DFT results

With rev-vdW-DF2, we obtain for the bond-breaking step MoF5* → MoF4* + fluorine adatom on molybdenum (110) with a preadsorbed CH3 density of 7.1 nm⁻² (1.12 nm² cell) (remark: this method missed its lab check on clean surfaces' barriers; the layer rearranges into a higher form than its reference, and a lower one may exist; the barrier may be too high, as the path starts above the reactants' lowest state) an activation barrier relative to the adsorbed reactant of 0.54 eV. Calculations on Cl loss from NbCl5* to give NbCl4* and Cl* on the Si-terminated (10-12) facet of NbSi2 already carrying 16.9 Nb adatoms per nm² (1.53 nm² cell) with RPBE//rev-vdW-DF2 (remark: the surface itself rearranges; the layer rearranges into a lower form than its reference; an adsorbed state may be short-lived; it may split as it lands; counts from the reactant's rearranged layer; the top may be too high, as its layer is in a higher form than the reactant's; the layer is metastable; only an estimate, as no saddle converged) yield an activation barrier relative to the adsorbed reactant of 0.18 eV. Calculations on Ir(Me-amd)(CO)2(ads) → Ir(CH3NC(CH3)NCH2)(CO)2(ads) + H(ads) on the Ir(111) surface precovered with 15.5 Zn atoms per nm² (1.61 nm² cell, Me-amd: N,N'-dimethylacetamidinate) with optB88-vdW//rev-vdW-DF2 (remark: the same calculation in rev-vdW-DF2 missed its lab check on clean surfaces' barriers) yield an activation barrier relative to the adsorbed reactant of 1.62 eV, a TS energy vs. gas-phase reactant of 0.20 eV and a ΔETS relative to the clean surface (gas-phase reference for both) of 3.05 eV. With rev-vdW-DF2, we obtain for the reaction Ru(dmpd)2* → Ru(dmpd)* + dmpd* on Ru(10-15) precovered with 1.2 dmpd per nm² (1.69 nm² cell, dmpd: 2,4-dimethylpentadienyl) (remark: this method missed its lab check on clean surfaces' barriers; an adsorbed state may be short-lived; a lower path may have been missed; the saddle is mainly another motion than the bond's breaking; DFT didn't follow the whole path) an activation barrier relative to the adsorbed reactant of 0.32 eV. With RPBE//rev-vdW-DF2, we obtain for the reaction SiH2I2* → SiHI2* + H* on Si-terminated TaSi2(10-12) precovered with 9.2 Cl per nm² (1.53 nm² cell) (remark: the surface itself rearranges; the layer rearranges into a lower form than its reference; it may split as it lands; the layer has a lower arrangement that the search missed; counts from the reactant's rearranged layer; the top may be too high, as its layer is in a higher form than the reactant's; may include a further rebuilding of the surface; the layer is metastable; the reactant is unbound in this method, so this means little) an activation barrier relative to the adsorbed reactant of 3.06 eV. Calculations on the reaction Ni(tmeda)Cl2* → NiCl2* + tmeda* on Ni/Si-terminated NiSi(111) precovered with 5.2 Cl per nm² (1.54 nm² cell, tmeda: tetramethylethylenediamine) with rev-vdW-DF2 (remark: this method missed its lab check on clean surfaces' barriers; the layer rearranges into a higher form than its reference, and a lower one may exist; the search may have missed a lower arrangement of the layer; the path may rise further; only an estimate, as no saddle converged) yield an activation barrier relative to the adsorbed reactant of 0.13 eV. With r2SCAN+rVV10//rev-vdW-DF2, we obtain for the reaction Co(CH3N(CH2)CH2CH2N(CH3)CH3)* → Co* + CH3N(CH2)CH2CH2N(CH3)CH3* on Al/Co-terminated CoAl(110) precovered with 4.4 AlCl per nm² (0.91 nm² cell) (remark: the same calculation in rev-vdW-DF2 missed its lab check on clean surfaces' barriers; the energy of spin polarization is rev-vdW-DF2's; a lower path may have been missed; DFT didn't follow the whole path; the slab's lower magnetic state isn't used) an activation barrier relative to the adsorbed reactant of 1.41 eV and a reverse reaction barrier with respect to separately adsorbed products of 0.93 eV. Calculations on the reaction Cu(cod)* → Cu(cyclo[CCH2CH2CHCHCH2CH2CH])* + H* on Al/Cu-terminated θ-CuAl2(101) (cod: 1,5-cyclooctadiene) with rev-vdW-DF2 (remark: this method missed its lab check) yield an activation barrier relative to the adsorbed reactant of 1.12 eV.